DFT results

formula, system, method, remark, result
"NH2/NH-terminated β-Si3N4(0001) (6.0 NH2 nm⁻², 6.0 NH nm⁻²)", "band of the N-H stretch of hydrogen-bonded NH bonded to two Si (one mode per cell) at the reacting site after the step N-H* + Si(nPr)(OMe)3 → N-Si(nPr)(OMe)2* + MeOH, 1.5 nm² cell", PBEsol, the product may have lower forms, bond length averaged over the stretching bonds 1.046 angstrom
α-cristobalite SiO2(101) with 4.9 single silanols per nm², "band of the symmetric C-H stretch of CH2 bonded to two C (one mode per cell) at the reacting site before the step O-Ru(EtCp)* + N2H4 → O-Ru(NHNH2)* + EtCpH (earlier: Ru(EtCp)(dmpd) binds at O-H and loses dmpd as Hdmpd; dmpd = 2,4-dimethylpentadienyl), 1.6 nm² cell", rev-vdW-DF2, -, bond length averaged over the stretching bonds 1.108 angstrom
zincblende ZnS(110) surface with one H2S adsorbed per surface Zn atom and 1/3 of the molecules dissociated to SH + H, "band of the S-H stretch of weakly hydrogen-bonded SH bonded to Zn (one mode per cell), 1.2 nm² cell", PBEsol, -, bond length averaged over the stretching bonds 1.370 angstrom
bare Ru(0001), "band of the symmetric C-H stretch of CH3 bonded to N (3 modes per cell) at the reacting site after the step Ta(NMe2)5 → Ta(NMe2)4* + NMe2*, 1.0 nm² cell", rev-vdW-DF2, the product may have lower forms, bond length averaged over the stretching bonds 1.112 angstrom
clean Ir(111), "band of the symmetric C-H stretch of CH2 bonded to two C (2 modes per cell) at the reacting site after the step Ru(EtCp)2 → C14H17Ru* + H* (Ru(EtCp)2 dissociates at a C-H bond of an ethyl's CH3), 1.0 nm² cell", r²SCAN+rVV10, the product may have lower forms, bond length averaged over the stretching bonds 1.099 angstrom; Cartesian interatomic force constant along the bond 28.0 eV/Å²
Ge(100)-(2×1):H with one H bonded to each Ge of every dimer, "band of the C-C stretch of CH3 bonded to C (mixed with the rock of CH3 bonded to C; one mode per cell) at the reacting site after the step Ge-H* + Hf(NEtMe)4 → Ge-NEtMe* + HfH(NEtMe)3, 1.3 nm² cell", PBEsol, the product may have lower forms, bond length averaged over the stretching bonds 1.520 angstrom
"hydroxylated monoclinic HfO2(-111), with 2.3 terminal OH and 2.3 bridging OH per nm²", "band of the C-H stretch of CH2 bonded to Al and C (the lower in wavenumber of 2 such; one mode per cell) at the reacting site after the step O-H* + AlEt3 → O-AlEt2* + C2H6, 1.3 nm² cell", r²SCAN+rVV10, the product may have lower forms, bond length averaged over the stretching bonds 1.108 angstrom; Cartesian interatomic force constant along the bond 26.1 eV/Å²
bare Al(111), "band of the C-H stretch of CH3 bonded to N (mixed with the antisymmetric C-H stretch of CH3 bonded to N; the higher in wavenumber of 2 such; 2 modes per cell) at the reacting site after the step SiMe3(NMe2) → SiMe3* + NMe2*, 1.1 nm² cell", r²SCAN+rVV10, the product may have lower forms, bond length averaged over the stretching bonds 1.101 angstrom; Cartesian interatomic force constant along the bond 27.4 eV/Å²